DFT results

Q: What does r2SCAN ΔSCF give for the lithium–lithium complex (Li_Ga–Li_Ga) in beta-Ga2O3 (charge 0, on the Ga site with 4 O at 1.84 to 1.87 Å, atom: O with 1 O at 1.50 Å, 2 Ga at 1.96 to 2.14 Å and 1 Li at 2.05 Å, 2.1 Å from the defect) (remark: such values missed their lab check)?
A: The initial-state contribution to the O 1s core-level shift relative to the same site in the perfect crystal is 2.55 eV.

Task: estimate the PBEsol ΔSCF on HSE06 geometries result for an O atom (bonded to 2 Si at 1.60 to 1.76 Å with an angle of 116°; 2.9 Å from the defect's centre; 0.4 Å into the amorphous SiO2 from the interface at the C face (000-1) of 4H-SiC) at a Si vacancy (charge -1; spin moment 1 μB; 1.4 Å into the 4H-SiC from the interface at the C face (000-1) of 4H-SiC) in a stack of SiO2 on 4H-SiC(0001) and (000-1) (remark: atoms' shifts narrowly missed their lab check; one small model of the interface; atoms move off their sites).
Answer: ΔE_init(O 1s) relative to the mean binding energy inside defect-free a-SiO2 -1.13 eV and final-state term in ΔE_B(O 1s), taking the interior mean of the defect-free amorphous SiO2 as zero -1.02 eV

Task: estimate the r2SCAN ΔSCF on r2SCAN+rVV10 geometries result for an O atom (bonded to C; one of 3 alike) of intact adsorbed dicobalt hexacarbonyl tert-butylacetylene on clean monoclinic ZrO2(-111) surface (coverage 0.75 per nm²) (remark: not checked against measurements; at best metastable, as a reacted form is lower).
Answer: initial-state part of the O 1s shift (relative to O bonded to C in gaseous CCTBA) -0.28 eV

Task: estimate the PBEsol ΔSCF on HSE06 geometries result for an O atom (bonded to 1 H at 0.97 Å and 3 In at 2.11 to 2.35 Å; bonded to the added H; 2.3 Å into the amorphous In2O3 from the interface) at an O vacancy with added NH (charge +5; spin moment 1 μB; 1.3 Å into the amorphous In2O3 from the interface) in a stack of a-HfO2/a-In2O3 stack (remark: atoms' shifts narrowly missed their lab check; one small model of the interface; includes a wider rearrangement of the stack; atoms move off their sites; the passivant doesn't stay bonded at the defect).
Answer: O 1s initial-state shift referenced to the same atom without the defect 1.44 eV and screening part of the defect-induced O 1s core-level shift (same atom, with vs. without the defect) 0.75 eV

Task: estimate the r2SCAN ΔSCF on r2SCAN+rVV10 geometries result for an O atom (in C13H17O4Zr; bonded to 2 O) of the adsorbed product of the step O-Zr(MeCp)2(OMe)* + O3 → O-Zr(MeCp)(OMe)(MeCpO3)* (earlier: Zr(MeCp)2Me(OMe) binds at O-H and loses Me as CH4) on OH-terminated α-cristobalite SiO2(101) bearing 4.9 single Si–OH groups per square nanometer (coverage 0.61 per nm²) (remark: not checked against measurements; the product may have lower forms).
Answer: initial-state part of the O 1s shift (relative to O bonded to 2 O in gaseous O3) -4.33 eV

Task: estimate the r2SCAN ΔSCF on r2SCAN+rVV10 geometries result for an O atom (in CHO2; bonded to C, and to La of the surface; accepting an H bond from O) of the adsorbed product of the step OH* + HCOOH → O2CH* + H2O on hydroxylated h-La2O3(0001) with 10.0 OH nm⁻² (coverage 0.83 per nm²) (remark: its lab check passed, but had no case like this; one of several forms of this termination; the surface is metastable, as it has a lower form; the substrate's O line converged slowly; the product may have lower forms).
Answer: O 1s XPS shift due to initial-state effects, measured from the substrate's own peak 2.22 eV

Task: estimate the PBEsol ΔSCF on HSE06 geometries result for an O atom (bonded to 2 Ga at 1.81 to 1.91 Å and 1 Zn at 1.94 Å; 2.7 Å from the defect's centre; 2.3 Å into the amorphous In3GaZn2O8 from the interface) at an O vacancy with added NH (charge +3; spin moment 1 μB; 1.0 Å into the amorphous In3GaZn2O8 from the interface) in a stack of a-Al2O3/a-In3GaZn2O8 stack (remark: atoms' shifts narrowly missed their lab check; one small model of the interface; includes a wider rearrangement of the stack; atoms move off their sites).
Answer: ΔE_init(O 1s) relative to the mean binding energy inside defect-free a-In3GaZn2O8 0.33 eV and final-state term in ΔE_B(O 1s), taking the interior mean of the defect-free amorphous In3GaZn2O8 as zero 0.36 eV

Task: estimate the r2SCAN ΔSCF on r2SCAN+rVV10 geometries result for a surface O atom (bonded to Al, and to W of the adsorbate; 1.4 Å above the adsorbate-free surface's top heavy atom) beside reacted WOCl4 (split into Cl2OW (on Al and O) and 2 × Cl (on Al)) on pristine α-Al2O3(0001) (coverage 0.73 per nm²) (remark: its lab check passed, but had no case like this; other products may be lower).
Answer: O 1s XPS shift due to initial-state effects, measured from the substrate's own peak 1.91 eV

Q: What does r2SCAN ΔSCF on r2SCAN+rVV10 geometries give for a surface O atom (bonded to 2 Hf, and to O of the adsorbate; 0.3 Å below the adsorbate-free surface's top heavy atom) beside adsorbed atomic O on clean monoclinic HfO2(001) surface (coverage 0.95 per nm²) (remark: its lab check passed, but had no case like this; the surface is metastable, as it has a lower form)?
A: The O 1s XPS shift due to initial-state effects, measured from the substrate's own peak is 1.53 eV.

Task: estimate the r2SCAN ΔSCF on r2SCAN+rVV10 geometries result for an O atom (bonded to C, and to Ga of the surface) of intact adsorbed HCOOH on clean In0.5Ga0.5As(110) slab (coverage 0.69 per nm²) (remark: not checked against measurements; the alloy is an ordered stand-in).
Answer: O 1s binding-energy shift excluding final-state relaxation, relative to O bound to C in gaseous HCOOH 1.74 eV